ordered TiGe1.5Si0.5 (space group Pmma, orthorhombic) was studied in r²SCAN, where its ratio of the second-largest to the largest principal plasma energy equals 0.95, its solar absorption efficiency of a flat surface equals 46 %, its T_vis (daylight, 10 nm thick film) equals 17 %, its negative of the ratio of the real to the imaginary part of the permittivity at 555 nm equals 0.00, its R(555 nm) equals 52 % and its polarization contrast in reflectance at 555 nm equals 12 points. TaC (space group P6_3/mmc, hexagonal) was studied in r2SCAN+rVV10, where its ratio of the second-largest to the largest principal plasma energy equals 0.97, its solar absorption efficiency of a flat surface equals 36 %, its T_vis (daylight, 10 nm thick film) equals 35 %, its negative of the ratio of the real to the imaginary part of the permittivity at 633 nm equals 0.58, its R(633 nm) equals 62 % and its polarization contrast in reflectance at 633 nm equals 10 points. Within r²SCAN, Ti6ON (space group P-31c, trigonal) is found to have a ratio of the second-largest to the largest principal plasma energy of 0.52, a solar absorption efficiency of a flat surface of 45 %, a T_vis (daylight, 200 nm thick film) of 0.00 %, a negative of the ratio of the real to the imaginary part of the permittivity at 555 nm of 0.00, a R(555 nm) of 51 % and a polarization contrast in reflectance at 555 nm of 1 points. Within r2SCAN+rVV10, In3SbTe2 (space group Immm) is found to have a ratio of the second-largest to the largest principal plasma energy of 0.93, a solar absorption efficiency of a flat surface of 41 %, a negative of the ratio of the real to the imaginary part of the permittivity at 350 nm of 0.47, a R(350 nm) of 58 % and a polarization contrast in reflectance at 350 nm of 4 points.